First-principles data

compound	space group	case	functional	result
Cu2Al	I4/mmm	-	optB88-vdW	computed bandgap energy 0.00 eV
Sr$_4$PtAu	P$\bar{1}$	-	HSE06	N(E) within ~0.4 eV of E$_F$ 0.582 states/eV per atom
CaAg	Cmcm	on the lattice of YAg	HSE06	computed bandgap energy 0.00 eV
YZn2Al	Amm2	-	HSE06	N(E) within ~0.2 eV of E$_F$ 0.251 states/eV per atom